cubic zinc sulfide (ZnS) in F-43m, slip by 1/2[1-10] on (111), in the shuffle set, with 2×10²⁰ free holes per cm³ by r2SCAN (remark: not checked against measurements) => γ_usf, relaxed parallel as well as perpendicular to the slip plane 849 mJ/m², fractional slip displacement at the energy maximum, with lateral as well as normal relaxation 0.5
InAs in F-43m, slip by 1/6[11-2] on (111), in the glide set, with 10×10²⁰ free electrons per cm³ by LDA on r²SCAN geometries (remark: not checked against measurements) => unstable stacking-fault energy, relaxed only along the normal 1086 mJ/m², generalised stacking fault energy at complete slip, with relaxation restricted to the normal direction 46.6 mJ/m²
hexagonal silicon carbide (SiC) in P63mc, slip by 1/3[-1100] on (0001), 4H polytype, in the glide set, with 10×10²⁰ free electrons per cm³ by PBEsol on r²SCAN geometries (remark: not checked against measurements) => unstable stacking-fault energy, relaxed only along the normal 2941 mJ/m², generalised stacking fault energy at complete slip, with relaxation restricted to the normal direction -32.2 mJ/m²